Q: What does HSE give for the (010) facet of AgCu<sub>6</sub> [Immm] (slab thickness = 8.7 Å)?
A: The density of states within about 0.2 eV of the Fermi level is 0.239 states/eV per atom.

Q: What does SevenNet-l3i5 (machine-learned potential) give for the (100) facet of Pt<sub>4</sub>Cu<sub>3</sub> [I4/mmm] (slab thickness = 4.1 Å)?
A: The surface energy is 2.05 J/m2.

Q: What does GGA-PBEsol give for Cs<sub>2</sub>CuAuBr<sub>6</sub> [I4/mmm]?
A: The elastic Debye temperature is 132.2 K.

Q: What does HSEsol give for the (100) facet of HfRuPdGa [I-4m2] (slab thickness = 6.3 Å)?
A: The density of states within about 0.2 eV of the Fermi level is 0.509 states/eV per atom.

Task: estimate the r²SCAN result for the (11-20) facet of RuNi<sub>2</sub>Cu [R3m] (slab thickness = 6.4 Å).
Answer: density of states within about 0.2 eV of the Fermi level 1.091 states/eV per atom, spin polarisation near the Fermi level -34.34 % and largest spin moment on one atom 1.112 μB

Q: What does MACE-MPA-0 (machine-learned potential) give for a neutral Al-site vacancy (site 2 of 2) in In<sub>5</sub>Al<sub>2</sub>As<sub>7</sub> [P1] (pure-element reservoirs, 28-atom supercell)?
A: The defect formation energy is 2.49 eV.

Q: What does DFT-LDA give for Zr2CuS4 [I41/amd]?
A: The density of states within about 0.4 eV of the Fermi level is 0.385 states/eV per atom.

Task: estimate the r2SCAN+SOC result for the (001) facet of NbZnGa [P4/nmm] (slab thickness = 13.6 Å).
Answer: surface energy 2.10 J/m2

Task: estimate the vdW-DF-cx result for the (11-20) surface of Zr2ZnN [R-3m] (4.9 Å film) (remark: doubtful).
Answer: work function 3.00 eV

Q: What does HSE give for NiZnAs [P4/nmm] (remark: doubtful: it includes the strain energy of another functional's geometry)?
A: The energy of formation is -0.30 eV/atom.

Task: estimate the rMS-RPBEl result for Pt4CuAg [I-4m2] (remark: doubtful).
Answer: density of states within about 0.4 eV of the Fermi level 0.418 states/eV per atom

Q: What does GGA-PBEsol give for Cu-site Li (4-fold site) in Cu<sub>5</sub>ZnO<sub>8</sub> [I-4m2] (1 of 10 replaced)?
A: The density of states within about 0.4 eV of the Fermi level is 0.644 states/eV per atom, the spin polarisation near the Fermi level is 25.40 %, the net spin moment of the cell is 12.07 μB and the largest spin moment on one atom is 0.718 μB.

Q: What does GGA-PBEsol give for Rh2Pt3 [I4/mmm]?
A: The calculated band gap is 0.00 eV.

Task: estimate the HSE result for a neutral Ti-site vacancy (6-fold site) in Ti<sub>7</sub>Co<sub>6</sub> [R-3m] (calculated in a cell of 52 atoms).
Answer: density of states within about 0.4 eV of the Fermi level 0.711 states/eV per atom

Q: What does r²SCAN give for the (010) surface of PtSeTe [P21/m] (3.9 Å film)?
A: The density of states within about 0.2 eV of the Fermi level is 0.639 states/eV per atom.

Task: estimate the v2-sregTM result for hexagonal VSi<sub>2</sub>.
Answer: density of states within about 0.4 eV of the Fermi level 0.457 states/eV per atom

Q: What does r2SCAN+SOC give for LaRu<sub>2</sub>Ga<sub>3</sub> [P6/mmm]?
A: The density of states within about 0.4 eV of the Fermi level is 0.752 states/eV per atom.

Q: What does r2SCAN+rVV10 give for the (100) facet of Mg<sub>4</sub>NiO<sub>5</sub> [C2/m] (slab thickness = 17.1 Å)?
A: The ionization energy is 4.28 eV.

Task: estimate the r2SCAN+SOC result for CsCdInP<sub>2</sub> [C2/m].
Answer: volume 31.0 Å³/atom

Task: estimate the r²SCAN result for TiTa4NbC6 [P3m1].
Answer: density of states within about 0.4 eV of the Fermi level 0.311 states/eV per atom

Task: estimate the r²SCAN result for Ni substituting for Al (13-fold site) in Ti6Ir7Al16 [Fm-3m] (1 in 16).
Answer: lattice constant a 12.04 Å, mean distance from the doped site to its 13 nearest neighbours 2.807 Å and change in volume per atom -0.955 %

Task: estimate the r²SCAN result for Cu<sub>2</sub>Ti<sub>3</sub>O<sub>8</sub> [C2/m] (remark: not the ground state).
Answer: lattice constant a 9.657 Å, lattice constant b 5.795 Å and lattice constant c 5.113 Å

Task: estimate the DFT-LDA result for the (100) facet of Ni<sub>4</sub>Zn<sub>3</sub>Ge [I4/mmm] (slab thickness = 5.7 Å).
Answer: calculated band gap 0.00 eV

Task: estimate the r²SCAN result for the (11-20) facet of TlMnAsI<sub>6</sub> [P312] (slab thickness = 14.6 Å).
Answer: electron affinity 4.18 eV